When the Ru(cyclo[CCHCHCHCH])(C₂H₅)(CO)₂ surface species on (0001)-oriented ruthenium is calculated with RPBE//rev-vdW-DF2 (remark: the same calculation in rev-vdW-DF2 missed its lab check; a ligand is bound by another atom than usual), the E_f (vs. Ru(s), CH₄(g), H₂O(g), H₂(g)) is 11.11 eV.
When the etch step HCl(g) → Cl (on 1 Al) + H (on 3 Al) (HCl breaking its H-Cl bond) on uncovered Al(111) surface (A = 1.10 nm² per surface cell) is calculated with transition-state theory on r²SCAN+rVV10 (remark: not checked against measurements), the log10 of the reaction rate per free site (s⁻¹) from the gas at 1 Torr and 25 °C is 3.8, the log10 of the reaction rate per free site (s⁻¹) from the gas at 1 Torr and 250 °C is 3.7, the log10 of the reaction rate per free site (s⁻¹) from the gas at 1 Torr and 600 °C is 3.9, the log10 of the rate constant (s⁻¹) from the adsorbed state at 25 °C is 9.6 and the log10 of the rate constant (s⁻¹) from the adsorbed state at 250 °C is 10.5.
When atomic Cl adsorbed on hydroxylated monoclinic ZrO2(-111), with 2.3 terminal OH, 2.3 bridging OH and 2.3 H2O per nm² (adsorbate loading of 0.75 per nm²) is calculated with rev-vdW-DF2//r²SCAN+rVV10 (remark: not checked against measurements), the adsorption energy (negative if bound) is -1.34 eV and the adsorption energy relative to ½ Cl₂ is 0.07 eV.
When the gas-phase oxidative addition of H₂O to RhCl(PF₃)₂ to form RhH(OH)Cl(PF₃)₂ is calculated with PW6B95-D3(BJ)//ωB97X-D3(BJ) (remark: the same calculation in ωB97M-V missed its lab check on transition metals' reaction enthalpies; a species has a lower, rearranged form), the reaction enthalpy ΔH_r (298 K) is 30.3 kJ/mol.
We ran DD-PBE0 on HSE06 geometries on S_Si-Oᵢ in Si-I (charge +1, spin 1/2, about C1 symmetry, nucleus: Si with 3 Si at 2.31 to 2.32 Å, with the most spin) and found that its net unpaired spin inside the atomic Voronoi polyhedron is 0.406 electrons.
When the dissociation of adsorbed acac into adsorbed CH₃C(O)CHC(CH₂)O and H on Pt(111) (acac: acetylacetonate) is calculated with harmonic transition-state theory on optB88-vdW//rev-vdW-DF2 (remark: the same calculation in rev-vdW-DF2 missed its lab check on barriers), the log10(k_f/s⁻¹) at 200 °C is 6.1, the log10(k_f/s⁻¹) at 300 °C is 7.4, the log10(k_f/s⁻¹) at 400 °C is 8.3 and the log10 of the backward rate constant in site⁻¹ s⁻¹ at 300 °C and unit coverages is 4.6.
When the breaking of the germanium–germanium bond in GeH(SiH₃)₂-GeH₃ (a molecular model of SiGe) by reaction with liquid water (direct mechanism in pure water, no adduct, 3 extra explicit H2O, alternative to the lowest-energy path found) is calculated with LC-ωPBE-D3(BJ)/SMD//B3LYP-D4 (remark: this method missed its lab check; a structure keeps a stray imaginary mode; ωB97M-V's barriers for Ge and SiGe are far above those from measured etch rates), the largest free energy barrier at 25 °C measured from the reactants or any preceding minimum is 207.2 kJ/mol.
We ran PBE0-D3(BJ) on the gas-phase reaction TiF2Cl2 → TiFCl2 + F and found that its Ti-L bond length in the reactant (L = leaving ligand, bound through F) is 1.734 Å, its total Mayer-Wiberg bond order to the leaving ligand is 0.93, its relaxed force constant of the dissociating bond is 477 N/m, its Bader charge of the leaving ligand in the reactant is -0.61 e and its ΔE_elec for dissociation into unrelaxed fragments is 558 kJ/mol.
When the reaction O-H* + Hf(NEtMe)4 → O-Hf(NEtMe)3* + HNEtMe (Hf(NEtMe)4 = tetrakis(ethylmethylamido)hafnium) on methylated a-SiO₂ (SiOCH model) with 2.8 Si-CH₃ and 1.4 OH per nm² (cell footprint 1.45 nm², gas pressure set to 10 Pa) is calculated with transition-state theory on HSE06-D3(BJ)//r²SCAN+rVV10 (remark: not checked against measurements; an upper limit; one patch of a glass that a learned potential made; the slab may have a lower form), the activation energy from the local Arrhenius slope for gaseous product desorption at 250 °C is 0.88 eV and the common logarithm of k_des in s⁻¹ for the volatile product at 250 °C is 9.0.
We ran PBE0-D3(BJ)//ωB97X-D3(BJ) on the FeH₂(CO)₃ + CO dissociation channel of the isolated FeH₂(CO)₄ molecule (remark: not checked against measurements) and found that its ΔE_diss(0 K) is 2.00 eV.
When SiCl₄* on Co/Si-terminated CoSi(100) is calculated with detailed balance with unit sticking on r²SCAN+rVV10//rev-vdW-DF2 (remark: the same calculation in rev-vdW-DF2 missed its lab check on binding energies; the slab's lower magnetic state isn't used), the log10 of the rate constant for desorption in s⁻¹ at 200 °C is 8.7, the log10 of the rate constant for desorption in s⁻¹ at 300 °C is 9.9 and the log10 of the rate constant for desorption in s⁻¹ at 400 °C is 10.7.
When an In atom (neighbours O at 2.09, 2.10, 2.12, 2.16 and 2.22 Å; nearest metal Zn at 3.12 Å; 2.29 Å from the defect) at an O vacancy (charge +2; the missing O was bonded to 4 In; nearest metals In at 2.3 Å, In at 2.3 Å, In at 2.5 Å, In at 2.6 Å and Ga at 3.7 Å) in a-InGaZnO (In:Ga:Zn = 4:1:1) is calculated with r2SCAN meta-GGA (remark: such values missed their lab check, which had only other elements; a learned potential made the glass), the ¹¹⁵In quadrupolar coupling constant C_Q is 350 MHz and the electric-field-gradient (EFG) asymmetry η is 0.39.
When the gas-phase dissociative ionization e⁻ + SF4Cl → SF4 + Cl⁺ + 2 e⁻ is calculated with ωB97M-V//ωB97X-D3(BJ) (remark: not checked against measurements), the 0 K thermochemical threshold energy is 13.15 eV.
We ran r²SCAN+rVV10 on (Y,Ce):Hf₀.₅Zr₀.₅O₂, tetragonal P42/nmc, 6.25% Y plus 3.12% Ce cation-site substitution with compensating vacancies on 1.56% of O sites (cell and ions relaxed to zero stress, single Zr₁₅Hf₁₄Y₂CeO₆₃ SQS cell) and found that its ⟨Z*⟩ of Y is 4.00 e, its ⟨Z*⟩ of Hf is 5.26 e, its ⟨Z*⟩ of Zr is 5.39 e, its ⟨Z*⟩ of Ce is 5.29 e and its ⟨Z*⟩ of O is -2.66 e.
When a Zn atom (bonded to 4 O; to 5 O without the defect; 2.30 Å from the defect) at interstitial H (charge +1; as a hydroxyl; nearest metals Zn at 2.3 Å, Zn at 2.4 Å, Zn at 2.5 Å, In at 2.5 Å and In at 2.7 Å) in InGaZnO₄ in the amorphous state is calculated with LAK on r²SCAN geometries (remark: such values missed their lab check; a learned potential made the glass), the ⁶⁷Zn quadrupolar coupling constant C_Q is -21.3 MHz.
When N trapped at a vacancy of Ni in AlNi [Pm3̄m, #221] (N with 1 Ni and 4 Al neighbors) is calculated with r2SCAN meta-GGA, the lowest of the three local vibrational mode energies of N (host atoms fixed) is 58 meV, the second-lowest of the three local vibrational mode energies of N (host atoms fixed) is 68 meV and the ħω_max of the three N modes (fixed host) is 68 meV.